Computed values

Formula & Symmetry & System & Functional & Remark & Result \\
\hline
Cd8SSe7 & P3m1 & neutral Cd vacancy (site 8 of 8), 48-atom cell & GGA-PBEsol & - & theoretical largest E$_{g}$ near the Fermi energy 0.535 eV; theoretical gap between the highest occupied and lowest unoccupied levels 0.000 eV \\
calcium strontium orthosilicate & No. 11 & Al$_{Si}$ center, 1-in-4 replacement & sX-LDA & - & theoretical largest E$_{g}$ near the Fermi energy 2.964 eV; theoretical gap between the highest occupied and lowest unoccupied levels 2.747 eV; total spin magnetic moment of the cell 1 μB; highest spin magnetic moment among all atomic sites 0.792 μB \\
Ga2AlSb3 & Pmm2 & Mg substituting for Ga (site 2 of 3), 12.5% Mg & HSE06 & - & theoretical largest E$_{g}$ near the Fermi energy 0.786 eV; theoretical gap between the highest occupied and lowest unoccupied levels 0.000 eV \\
CdZn$_{3}$S$_{2}$Se$_{2}$ & No. 115 & neutral V$_{Zn}$ center (next to 4 Se), 32-site supercell & r²SCAN & - & theoretical largest E$_{g}$ near the Fermi energy 1.805 eV; theoretical gap between the highest occupied and lowest unoccupied levels 0.000 eV \\
Be$_{3}$Zn$_{4}$Te$_{7}$ & No. 160 & Bi$_{Te}$ center (site 5 of 7), 14.3% Bi doping & HSE06 & - & theoretical largest E$_{g}$ near the Fermi energy 1.163 eV; theoretical gap between the highest occupied and lowest unoccupied levels 0.000 eV \\
CoTeBr & No. 8 & - & HSE06 & - & theoretical largest E$_{g}$ near the Fermi energy 1.684 eV; theoretical gap between the highest occupied and lowest unoccupied levels 1.684 eV \\
Cd$_{5}$ZnS$_{5}$Se & No. 8 & As$_{S}$ center (site 1 of 5), 6.67% As doping & DD-PBE0 & doubtful: differences from other cells or methods may come from unequal k-meshes, smearings or other settings & theoretical largest E$_{g}$ near the Fermi energy 0.996 eV \\
CdSn3Zn2O6 & Pm & - & HISS & - & theoretical largest E$_{g}$ near the Fermi energy 1.216 eV; theoretical gap between the highest occupied and lowest unoccupied levels 1.216 eV \\
BaPdCl4 & Pbcn & - & HSE06 & - & theoretical largest E$_{g}$ near the Fermi energy 3.104 eV; theoretical gap between the highest occupied and lowest unoccupied levels 3.104 eV \\
H$_{2}$Ti$_{6}$O$_{13}$ & No. 12 & neutral V$_{H}$ center, 42-site supercell & GGA-PBEsol & - & theoretical largest E$_{g}$ near the Fermi energy 2.944 eV; theoretical gap between the highest occupied and lowest unoccupied levels 0.000 eV \\
Ga7AlSe8 & P3m1 & neutral Se-on-Ga antisite (site 6 of 7), 48-atom cell & DD-RSH-CAM & doubtful: the run may have ended in a false, metastable or unconverged electronic or spin state & theoretical largest E$_{g}$ near the Fermi energy 0.908 eV; theoretical gap between the highest occupied and lowest unoccupied levels 0.000 eV; total spin magnetic moment of the cell 0.500 μB; highest spin magnetic moment among all atomic sites 0.222 μB \\
Mg$_{3}$Pb$_{5}$S$_{8}$ & No. 38 & - & GGA-PBEsol & doubtful: it relaxed to a cell whose proportions differ from the given one's by over 8% & theoretical largest E$_{g}$ near the Fermi energy 0.825 eV; theoretical gap between the highest occupied and lowest unoccupied levels 0.825 eV \\
BeAg₂SnS₄ & I-4 & - & GGA-PBEsol & - & theoretical largest E$_{g}$ near the Fermi energy 0.847 eV; theoretical gap between the highest occupied and lowest unoccupied levels 0.847 eV \\
Hg3S2F2 & I213 & neutral F interstitial, 28-atom cell & HSE06 & - & theoretical largest E$_{g}$ near the Fermi energy 2.060 eV; theoretical gap between the highest occupied and lowest unoccupied levels 2.060 eV; total spin magnetic moment of the cell 1 μB; highest spin magnetic moment among all atomic sites 0.381 μB \\
Ba$_{3}$Ca$_{3}$As$_{2}$P$_{4}$ & No. 189 & - & HSE06 & - & theoretical largest E$_{g}$ near the Fermi energy 0.870 eV; theoretical gap between the highest occupied and lowest unoccupied levels 0.870 eV \\
Cd$_{2}$HgSe$_{2}$Te & No. 44 & - & HSE06 & - & theoretical largest E$_{g}$ near the Fermi energy 0.712 eV; theoretical gap between the highest occupied and lowest unoccupied levels 0.712 eV \\
Mg$_{2}$SSe & No. 122 & I$_{S}$ center, 10% I doping & vdW-DF3-opt2 & - & theoretical largest E$_{g}$ near the Fermi energy 2.761 eV; theoretical gap between the highest occupied and lowest unoccupied levels 0.000 eV \\
Sr$_{3}$Ga$_{3}$N$_{5}$ & No. 2 & - & DD-r²SCANH & - & theoretical largest E$_{g}$ near the Fermi energy 3.011 eV; theoretical gap between the highest occupied and lowest unoccupied levels 3.011 eV \\
Cd6SSe3Te2 & Pm & - & HSE06 & - & theoretical largest E$_{g}$ near the Fermi energy 0.909 eV; theoretical gap between the highest occupied and lowest unoccupied levels 0.909 eV \\
nickel titanate & No. 161 & As$_{O}$ center, 1-in-24 replacement & DD-r²SCANH & not the ground state & theoretical largest E$_{g}$ near the Fermi energy 1.336 eV; theoretical gap between the highest occupied and lowest unoccupied levels 1.336 eV; total spin magnetic moment of the cell 15 μB; highest spin magnetic moment among all atomic sites 1.722 μB \\
PbCd$_{5}$S$_{6}$ & No. 6 & P$_{S}$ center (site 1 of 6), 1-in-12 replacement & MS-PBEl & - & theoretical largest E$_{g}$ near the Fermi energy 1.117 eV; theoretical gap between the highest occupied and lowest unoccupied levels 0.000 eV \\
BaO8Cl2 & Fddd & N substituting for O (2-fold site), 1 in 32 & HSE06 & - & theoretical largest E$_{g}$ near the Fermi energy 4.285 eV; theoretical gap between the highest occupied and lowest unoccupied levels 2.679 eV; total spin magnetic moment of the cell 1 μB; highest spin magnetic moment among all atomic sites 0.498 μB \\
Rb$_{2}$AuBi & No. 63 & Mn$_{Au}$ center, 1-in-8 replacement & GGA-PBEsol & - & theoretical largest E$_{g}$ near the Fermi energy 0.260 eV; theoretical gap between the highest occupied and lowest unoccupied levels 0.091 eV \\
Sn3Ge3Se2Te4 & P1 & neutral Te vacancy (site 3 of 4), 24-atom cell & HSE06 & - & theoretical largest E$_{g}$ near the Fermi energy 0.547 eV; theoretical gap between the highest occupied and lowest unoccupied levels 0.547 eV \\